Calculated properties

Calculations on CaAuAl (space group P-62m, No. 189) with PBEsol yield a volume of 20.8 Å³ per atom. Calculations on V2Al (space group Cmcm) with PET-MAD-S 1.6 (machine-learned potential) yield a volume of 13.8 Å³ per atom.